DFT results

## HfSc2Cs2Te6 [C2/m, no. 12]
r2SCAN+rVV10 results
NN Hf–Te separation: 2.89 Å
NN Sc–Te separation: 2.93 Å
NN Cs–Te separation: 3.75 Å

## V2GaO6 [P4_2nm, no. 102]
HSE results
magnitude of the largest V magnetic moment within atomic spheres: 0.79 μB

## RhInLa2O6 [P2_1/c, no. 14]
HSE results
computed lowest direct bandgap: 3.09 eV
computed band gap in the presence of spin-orbit coupling: 3.04 eV

## Sr2BiNiO6 [P21/c]
r2SCAN+U results
Ni atomic magnetic moment μ(Ni): 1.12 μB